We ran HSE06 on r2SCAN+rVV10 geometries on an isolated slab with 2 metal-atom layers built from bulk P42/nmc HfO2 in the (001) orientation (bare slab constrained to its own symmetry, lateral cell dimensions optimized, areas based on the original cut, indices in the 3.6 × 3.6 × 5.2 Å basis) (remark: this method missed its lab check; keeps its phase only while its symmetry is held; the k-mesh can miss a band edge) and found that its ionisation energy (from the bulk band edge, mean of both faces) is 8.85 eV. We ran one-shot HSE06 on r2SCAN+rVV10 orbitals and geometries on a free-standing (010) film of 6 cation layers cut from antipolar orthorhombic (Pbca) ZrO2 (indexed on a 10.1 × 5.3 × 5.1 Å cell, at -1.5% biaxial strain, bare) (remark: not checked against measurements; the k-mesh can miss a band edge) and found that its ionisation energy (mean of both faces) is 8.38 eV, its electron affinity (mean of both faces) is 3.37 eV and its calculated band gap (counting any surface states) is 5.0 eV. We ran one-shot HSE06 on r2SCAN+rVV10 orbitals and geometries on a free-standing (-111) film of 2 cation layers cut from monoclinic (P21/c) Hf0.5Zr0.5O2 (Hf and Zr in alternate planes, with 4 × (O replaced by 2 F) on each face per 44 Å² cell) (remark: not checked against measurements; it may have no barrier to the lower form; only metastable; the k-mesh can miss a band edge) and found that its ionisation energy (face with the higher vacuum level) is 10.93 eV, its ionisation energy (face with the lower vacuum level) is 10.38 eV, its electron affinity (face with the higher vacuum level) is 4.61 eV, its electron affinity (face with the lower vacuum level) is 4.06 eV and its calculated band gap (counting any surface states) is 6.3 eV. We ran r2SCAN+rVV10 on a free-standing (110) film of 5 cation layers cut from zinc blende (F-43m) AlN (indexed with a = 4.4 Å, b = 4.4 Å, c = 4.4 Å, no adsorbates) (remark: not checked against measurements; the k-mesh can miss a band edge) and found that its ionisation energy (mean of both faces) is 5.66 eV, its electron affinity (mean of both faces) is 2.87 eV and its calculated band gap (counting any surface states) is 2.8 eV.